First-principles data

[mBEEF] Ag2InAsS4 (Fmm2) (remark: doubtful: it includes the strain energy of another functional's geometry): energy relative to the I-4 order = -2.583 meV/atom
[PBEsol+D3] BeZnSnGeP4 (Aem2) (remark: doubtful: it includes the strain energy of another functional's geometry): energy relative to the I-4 order = 31.09 meV/atom
[HSE06] orthorhombic ZnGa2Po4 (Ama2) (remark: doubtful: it includes the strain energy of another functional's geometry): energy relative to the I-4 order = 15.10 meV/atom
[PET-OMAD-S (machine-learned potential)] orthorhombic SnGe2C4Si (Aem2): energy relative to the I-4 order = 4.157 meV/atom